Computed values

Within DFT-r2SCAN, O vacancy close to the GaN(0001)/Al2SiO5 interface (3.0 Å into the amorphous Al2SiO5 from interface 1, the Ga face, (0001), of GaN against Al2SiO5, total charge 0, reaction: the O vacancy + H2 → 2 H on its cations) (remark: one path at one site in one model; may include a change elsewhere in the stack; only H's modes are counted; not checked against measurements) is found to have a zero-point energy of the transition state minus that of the reactant state, with hydrogen of -0.010 eV, a ZPE correction to E_a,fwd with D in place of H of -0.007 eV, a ZPE correction to the reverse activation energy (H) of -0.059 eV, a ZPVE correction to the reverse reaction barrier with D of -0.042 eV, a zero-point energy correction to the reaction energy, with hydrogen of 0.049 eV and a zero-point energy correction to the reaction energy, with deuterium of 0.035 eV.

Within RPBE//r2SCAN+rVV10, the ligand transfer F* + BCl3 → Cl* + BFCl2, which hands Cl to a top Sc atom (originally bonded to 5 F; already with 2 Cl in place of as many F) on ScF3(100) at its fivefold site (1.62 nm² cell) (remark: not checked against measurements; other bonds change too) is found to have a reaction energy from the separated reactants to the separated products of -0.41 eV, an energy of reaction from the isolated reactants to the adsorbed products, without desorption of -0.65 eV and a product desorption energy of 0.23 eV.

Within DFT-HSE06, a tantalum-for-gallium substitution (Ta_{Ga}) in gallium monoarsenide (net spin 1 μB at charge +1 and 2 μB at charge 0) is found to have a mass-weighted atomic displacement between the relaxed +1 and 0 charge states of 1.29 amu^½ Å and a ΔR_max between charge states +1 and 0 of 0.04 Å.

A vanadium-for-gallium substitution in monoclinic indium gallium zinc oxide (P2/m, No. 10) (Ga and Zn ordered in rows, charge 0, spin 1, about Cs symmetry) was studied in DD-PBE0 on HSE06 geometries, where its integrated spin density summed over all Ga sites equals 0.01 electrons, its integrated spin density summed over all In sites equals 0.01 electrons, its integrated spin density summed over all O sites equals 0.12 electrons, its integrated spin density summed over all V sites equals 1.85 electrons and its integrated spin density summed over all Zn sites equals 0.01 electrons.

Within ωB97M-V//r2SCAN+rVV10, the ligand transfer F* + HBr → Br* + HF, which hands Br to a top Al atom (originally bonded to 5 F) on fivefold-coordinated site on the α-AlF3 (01-12) surface (1.92 nm² cell) (remark: not checked against measurements; the ligand ends on another atom) is found to have a reaction energy from the separated reactants to the separated products of 0.33 eV.

Within DD-PBE0 on HSE06 geometries, Fe on Ga's site next to interstitial N in wurtzite GaN (P63mc) (charge +1, spin 5/2, about C1 symmetry, nucleus: Ga with 4 N at 1.89 to 2.09 Å, 3.48 Å from the atom with the most spin) (remark: a state with opposed spins is lower; not HSE06's ground state; the isotropic part lacks core polarization) is found to have an A_iso(⁶⁹Ga) of 11.3 MHz and an anisotropic part (A∥ − a_iso)/2 of the ⁶⁹Ga hyperfine interaction of 3.02 MHz.

the restructured bare (0001) surface of β-Si3N4 following adsorption of 2.7 molecules of HF per square nanometer (1.50 nm² cell) was studied in HSE06//r2SCAN+rVV10 (remark: a rebuilt layer, which a real surface needn't reach), where its vacuum potential energy step change from the unmodified surface, relative to the deep-slab potential equals -0.42 eV.

Within rev-vdW-DF2, CH3C on η2-CuAl(001) with mixed Al/Cu termination (cell axes ordered b < c < a) is found to have a Bader charge on the adsorbate (net) of -1.60 e, a ΔΦ_ads at an area of 1.23 nm² per adsorbate of -0.07 eV and a largest harmonic frequency of the adsorbed species of 2959 1/cm.

Within ωB97X-D3(BJ), the reaction Ir(hfac)(CO)2 + N2H4 → Ir(NH2NH)(CO)2 + Hhfac in the gas phase (Hhfac: hexafluoroacetylacetone (enol), hfac: hexafluoroacetylacetonate) is found to have a reacting Ir-O bond length in reactant 1 of 2.05 Å, a Mayer bond order (MBO) of the reactive Ir–O bond in the first reactant of 0.88, a Hirshfeld charge of Ir in the first reactant of 0.10 e, a second reactant's reacting H–N bond length of 1.02 Å and a second-reactant Mayer bond order for the H–N bond that undergoes reaction of 0.99.

An yttrium–silicon defect pair (Y_{Zr}–Si_{Zr}) in monoclinic zirconium(IV) oxide (P21/c, No. 14) (charge 0, spin 1/2, about C1 symmetry, nucleus: Zr with 7 O at 2.05 to 2.31 Å, 2.12 Å from the atom with the most spin) was studied in DD-PBE0 on HSE06 geometries (remark: a lower, rearranged state exists; the isotropic part lacks core polarization), where its Zr-91 spin-dipolar hyperfine constant A_dip (A∥ = A_iso + 2A_dip) equals -1.12 MHz.

A platinum-for-aluminum substitution (Pt_{Al}) in cubic Mo3Al (Pm-3n, No. 223) (rich limits set by the pure elements or spontaneous vacancies, ignoring other compounds) was studied in RPBE on r2SCAN geometries (remark: not checked against measurements), where its Pt impurity formation energy in the Mo-rich limit, referenced to bulk Pt equals -0.31 eV and its Pt impurity formation energy in the Al-rich limit, referenced to bulk Pt equals 0.61 eV.

Within ωB97X-D3(BJ), an intermediate of the gas-phase ligand exchange Cu(acac)2 + SiCl4 → Cu(acac)Cl + SiCl3OC(CH3)(CHC(CH3)(O)) (doublet, with both the old and the new bonds; acac: acetylacetonate) is found to have an entropy change from the isolated reactants at 298 K and 1 bar of -167.9 J/(mol K), a net charge of the first reactant fragment from Hirshfeld population analysis of 0.32 e and a net spin population on the first reactant fragment of 0.92.